Compound  System  Functional  Remark  Reaction free energy ΔG (T = 25 °C, p = 1 bar for each gas) [eV]  Reaction free energy ΔG (T = 400 °C, p = 1 bar for each gas) [eV]  Reaction free energy ΔG (T = 900 °C, p = 1 bar for each gas) [eV]
B- and P-doped silica glass with B:P:Si = 3:2:14 (simulated as Si$_{28}$B$_6$P$_4$O$_{75}$)  reaction B-O + H2S → B-SH + H-O of one molecule with one B-O bond, at one 1.36 Å bond picked as typical, with the attacked B bonded to 3 O, and the leaving O to 1 B and 1 Si at an angle of 137° to the bond  r2SCAN+rVV10  this method missed its lab check on reaction energies; the glass is a bond-switching model; the attacked bond doesn't fully break  1.54  2.21  3.05
amorphous LaAlO3  reaction Al-O + CH3OH → Al-OCH3 + H-O of one molecule with one Al-O bond, at one 1.81 Å bond picked as typical, with the attacked Al bonded to 4 O, and the leaving O to 2 Al and 2 La at angles of 94°, 97° and 158° to the bond  r2SCAN+rVV10  this method missed its lab check on reaction energies; a learned potential made the glass; other bonds change too; the search is unsure in glasses with a metal; the attacked bond doesn't fully break  2.57  3.33  4.30